First-principles data

[DFT-HSE06] tetragonal Zr2Ti2GeSi (P4mm), Ti(Zr)^0 (next to 1 Ge and 4 Si), 24-atom supercell, elemental reference states (remark: doubtful: it includes the strain energy of another functional's geometry): ΔEf = 0.80 eV
[vdW-DF3-opt2] orthorhombic Sc2TiRu3Si3(010) (Amm2), 17.4 Å thin film: E_vac − EF = 4.07 eV
[DFT-HSE06] triclinic Ba9In4 (P-1), v(Ba)^0 (3-fold site), calculated in a cell of 26 atoms: electronic DOS in a window of about ±0.4 eV centered on the Fermi energy = 0.991 states/eV per atom
[r²SCAN+D3(BJ)-ATM] rhombohedral Mg2Cd2Se3Te (R3m), v(Cd)^0 (next to 4 Se), 32-atom supercell, elemental reference states (remark: doubtful: it includes the strain energy of another functional's geometry): ΔEf = 3.78 eV
[DFT-r2SCAN] tetragonal Y2AuAg3 (P4mm): electronic DOS in a window of about ±0.2 eV centered on the Fermi energy = 0.372 states/eV per atom
[DFT-PBEsol] cubic ScHfIrRh (F-43m), Hf(Rh)^0, 32-atom supercell, elemental reference states: ΔEf = 2.82 eV
[DFT-PBEsol] rhombohedral RuRh2Pd(11-20) (R-3m), 4.0 Å thin film: surface energy γ = 2.71 J/m2
[HISS] tetragonal La2TaIr3Si4 (P-4m2), Nb(Ta), substitution level 1/4: electronic DOS in a window of about ±0.4 eV centered on the Fermi energy = 0.440 states/eV per atom
[DFT-PBEsol] orthorhombic BaPtAl2 (Cmcm): electronic DOS in a window of about ±0.4 eV centered on the Fermi energy = 0.547 states/eV per atom
[DFT-HSE06] orthorhombic CdZnSeTe (I2_12_12_1): length of lattice vector a = 6.109 Å, cell length b = 6.111 Å, cell parameter along the c axis = 24.75 Å
[PBEsol+DMFT] monoclinic Ni3AgCoCuSn2 (Pm): largest paramagnetic-state d-shell local moment at long times = 0.536 Bohr magnetons, largest unscreened (instantaneous) d-shell local moment = 1.473 Bohr magnetons, quasiparticle mass renormalisation = 1.621
[DFT-PBEsol] tetragonal Ta5Te4 (I4/m): crystal density = 12.41 g/cc, average distance from each atom to its closest neighbor = 2.780 Å, length of lattice vector a = 10.22 Å, cell parameter along the c axis = 3.623 Å, average distance d_avg from Ta to the 7 nearest atoms = 2.844 Å
[DFT-r2SCAN] monoclinic Pd3Pt3CoAl2 (Cm): crystal density = 13.11 g/cc, average distance from each atom to its closest neighbor = 2.564 Å, average distance d_avg from Pd to the 12 nearest atoms = 2.769 Å, average distance d_avg from Pt to the 12 nearest atoms = 2.769 Å
[r²SCAN+D3(BJ)] NbSeI3 (C2/c), S substituting for Se, 1 in 8: length of lattice vector a = 7.142 Å, cell length b = 14.02 Å, cell parameter along the c axis = 13.74 Å, avg. dopant–NN distance (3 neighbors) = 2.380 Å, lattice volume change on a per-atom basis = -0.323 %
[PBEsol+D3(BJ)] KNaPb2Br6 (R3), neutral Br-on-Pb antisite (site 2 of 2), 30-atom cell, from the pure elements (remark: doubtful: it includes the strain energy of another functional's geometry): ΔEf = 3.24 eV
[PET-OMAD-S (machine-learned potential)] tetragonal KCaAs (P4/nmm): ΔHf = -0.85 eV/atom